Computed values

Task: estimate the DFT (PBEsol) result for substitutional Bi on the Mn site in monoclinic MnCs2Cl4 (space group #12) (1/4 substitution).
Answer: total spin moment ms of the cell 4.001 μ_B and maximum site-projected spin moment 4.361 μ_B

Task: estimate the mBEEF result for an isolated sheet of monoclinic AlMnTe4 (space group #10) (2-layer-thick film).
Answer: net magnetization 0.47 μB per atom

Q: What does DFT (PBEsol) give for Mg2Hf2Ti (space group I4/mmm)?
A: The DOS near EF (about ±0.4 eV) is 0.747 states/eV per atom.

Q: What does optB88-vdW give for a neutral Pd vacancy (12-fold site) in tetragonal SnPd5Si (space group #123) (28-atom supercell, elemental reference states) (remark: doubtful: it includes the strain energy of another functional's geometry)?
A: The defect formation energy is 0.75 eV.

Q: What does rSCAN give for CsRb2ScF6 (space group Fm-3m) (remark: doubtful: it includes the strain energy of another functional's geometry)?
A: The formation energy from the elements is -3.47 eV atom⁻¹.

Q: What does r2SCAN meta-GGA give for tetragonal CrMoNb6 (space group #139)?
A: The DOS near EF (about ±0.2 eV) is 1.097 states/eV per atom, the VRH shear modulus G is 34.04 GPa, the E_VRH is 96.42 GPa, the elastic stiffness c11 is 238.6 GPa, the elastic stiffness c12 is 206.1 GPa and the elastic stiffness c13 is 138.6 GPa.

Task: estimate the MACE-MPA-0 (machine-learned potential) result for a neutral Mg vacancy in rhombohedral Cd3MgSTe3 (space group #160) (32-atom supercell, elemental reference states).
Answer: defect formation energy 2.47 eV

Q: What does HSE06 hybrid DFT give for the (10-10) surface of TiNb2Ru3 (space group P-3m1) (15.2 Å film) (remark: doubtful: the cells may differ in a second way, such as a distortion that only some of them made, so their differences needn't come from the stated change)?
A: The E_vac − EF is 3.64 eV.

Task: estimate the HSE06 hybrid DFT result for substitutional As on the P site in monoclinic BaLiPO4 (space group #9) (1/6 substitution).
Answer: calculated widest band gap in the vicinity of the Fermi level 6.194 eV and calculated occupied-unoccupied gap 6.194 eV

Q: What does HSE06 hybrid DFT give for Re substituting for Zn in ilmenite-type ZnGeO3 (space group R-3) (1 in 8) (remark: doubtful: it includes the strain energy of another functional's geometry)?
A: The substitution energy is 5.10 eV.

Q: What does HSE06 hybrid DFT give for monoclinic Sr4GeTeI2 (space group #10)?
A: The calculated widest band gap in the vicinity of the Fermi level is 0.668 eV and the calculated occupied-unoccupied gap is 0.668 eV.

Task: estimate the r2SCAN+rVV10 result for substitutional Lu on the Y site (next to 2 Sb, 1 Sn and 3 Te) in rhombohedral SnY8Sb3Te4 (space group #166) (dopant: Lu, 12.5%).
Answer: DOS near EF (about ±0.4 eV) 0.337 states/eV per atom

Q: What does WC give for a trigonal NbTa2(10-10) slab (space group #164) (4.0 Å thick film) (remark: doubtful: it includes the strain energy of another functional's geometry)?
A: The surface energy σ is 2.89 J m-2.

Q: What does r2SCAN meta-GGA give for hexagonal Fe3W2P (space group #194)?
A: The calculated E_gap is 0.00 eV.

Q: What does N12 give for triclinic CrMnBa2P4O14 (space group #1) (remark: doubtful: it includes the strain energy of another functional's geometry)?
A: The formation energy from the elements is -2.40 eV atom⁻¹.

Task: estimate the r2SCAN-L result for triclinic In2WMoO8 (space group #2).
Answer: DOS near EF (about ±0.4 eV) 0.158 states/eV per atom, spin polarisation near the Fermi level 56.37 % and maximum site-projected spin moment 1.535 μ_B

Task: estimate the PET-OMat-S (machine-learned potential) result for an orthorhombic In2PtBa(110) slab (space group #63) (8.4 Å thick film).
Answer: surface energy σ 0.64 J m-2

Task: estimate the DFT (PBEsol) result for a neutral Te interstitial in orthorhombic Sc5Te2 (space group #63) (28-atom supercell).
Answer: DOS near EF (about ±0.4 eV) 0.942 states/eV per atom

Q: What does r2SCAN meta-GGA give for monoclinic Sc3Y3C2 (space group #5)?
A: The density is 3.916 g/cm³, the mean distance to the closest neighbouring atom is 2.354 angstrom, the unit-cell edge length a is 6.060 angstrom, the b is 10.57 angstrom, the c-axis lattice parameter is 6.058 angstrom and the cell angle beta (conventional cell) is 111.5 °.

Q: What does r2SCAN+rVV10+SOC give for a hexagonal AuCaAs(11-20) slab (space group #187) (6.5 Å thick film) (remark: doubtful)?
A: The E_vac − EF is 3.85 eV.

Q: What does PET-OMat-S (machine-learned potential) give for a neutral Se vacancy (next to 1 Mo and 2 Nb) in a sheet of Mo2NbSe6 (27-atom supercell, elemental reference states)?
A: The defect formation energy is 2.76 eV.

Task: estimate the HSE06 hybrid DFT result for a neutral Si interstitial in LaZnSi (space group P63/mmc) (36-atom cell, from the pure elements) (remark: doubtful: it includes the strain energy of another functional's geometry).
Answer: defect formation energy 0.96 eV

Task: estimate the BLYP+D3 result for a monoclinic Ga3InP2As2(010) slab (space group #8) (6.0 Å thick film).
Answer: ionization potential (IP) 4.85 eV

Q: What does DFT (PBEsol) give for tetragonal RhPtLaGe2 (space group #129)?
A: The DOS near EF (about ±0.2 eV) is 0.460 states/eV per atom, the VRH shear modulus G is 55.26 GPa, the E_VRH is 147.0 GPa, the elastic stiffness c11 is 214.8 GPa, the elastic stiffness c12 is 96.16 GPa and the elastic stiffness c13 is 122.1 GPa.

Q: What does HSE06+D3 give for an isolated sheet of monoclinic PtSnHfSe6 (space group #8) (2-layer-thick film)?
A: The EA is 4.59 eV.

Q: What does r2SCAN+rVV10 give for substitutional Cd on the Bi site (site 1 of 2) in rhombohedral GeBi2S2Te2 (space group #160) (1/8 substitution)?
A: The unit-cell edge length a is 4.124 angstrom, the c-axis lattice parameter is 39.81 angstrom, the average distance from the dopant site to its 6 nearest neighbors is 2.896 angstrom and the volume change per atom is -1.144 %.

Task: estimate the DFT (PBEsol) result for monoclinic NdP5 (space group #11) (remark: doubtful: this method may have relaxed the cell to another structure than the given one).
Answer: volume per atom 18.6 Å^3/atom

Q: What does N12 give for tetragonal ZrSc4 (space group #87)?
A: The DOS near EF (about ±0.2 eV) is 1.584 states/eV per atom.

Q: What does PET-MAD-S 1.6 (machine-learned potential) give for rhombohedral Ta4CaNa3N8 (space group #166)?
A: The bulk elastic modulus is 165 GPa.

Q: What does PET-OMat-S (machine-learned potential) give for a neutral S vacancy in orthorhombic Sr3SSe2 (space group #71) (30-atom supercell, elemental reference states)?
A: The defect formation energy is 4.74 eV.

Q: What does PBE0@PBE give for orthorhombic Hf2MgO5 (space group #63)?
A: The calculated E_gap is 7.32 eV.

Q: What does DFT-LDA give for a neutral Zr-on-W antisite (site 2 of 2) in monoclinic W3Zr3N4 (space group #5) (30-atom supercell, elemental reference states) (remark: doubtful: it includes the strain energy of another functional's geometry)?
A: The defect formation energy is -3.00 eV.